First-principles data

Within RPBE ΔSCF on r2SCAN+rVV10 geometries, a surface Cu atom (bonded to 9 Cu, and to Hf of the adsorbate; 0.1 Å above the adsorbate-free surface's top heavy atom) beside intact adsorbed Hf(NEtMe)4 on bare Cu(111) slab (coverage 0.67 × 10¹⁴ cm⁻²) (remark: its lab check passed, but had no case like this) is found to have a Cu 2p3/2 core-level binding energy relative to EF (calibrated against one experimental peak) of 932.63 eV and an EB(Cu 2p3/2) − EB(substrate Cu 2p3/2) of -0.18 eV.
A surface Cu atom (bonded to O, and to O of the adsorbate; 0.6 Å below the adsorbate-free surface's top heavy atom) beside reacted MeSO3H (split into CH3O3S (on Cu) and H (on O)) on bare Cu2O(111) (coverage 0.81 per nm²) was studied in HSE06 ΔSCF on r2SCAN+rVV10 geometries (remark: its lab check passed, but had no case like this; another termination may be more stable; the surface is metastable, as it has a lower form; includes a rearrangement of the slab; its calibration, in a metal, may not carry over; other products may be lower; less sure for a transition metal in a compound), where its Cu 2p3/2 core-level binding energy (CLBE, from the surface's pre-adsorption vacuum level, aligned to one measured peak) equals 937.67 eV.